DFT results

crystal	case	method	remark	molecular adsorption energy (negative if bound) [eV]
clean (100) surface of TiN	Mo(CO)6 adsorbed on a full inhibitor layer of 3-hexyne (bound by hexyne → C6H9* + ½ H2; 2.8 per nm²), less one molecule per cell,, 1.78 nm² cell	rev-vdW-DF2//r²SCAN+rVV10	not checked against measurements	-0.45
amorphous SiO2 with 4.1 OH/nm² after O-H* + Ru(cymene)(chd) → O-Ru(cymene)(chd·H)*	H2 adsorbed, 1.45 nm² cell	rev-vdW-DF2//r²SCAN+rVV10	not checked against measurements; one patch of a glass that a learned potential made; the precursor's own reaction is doubtful; the slab has a lower form	-0.13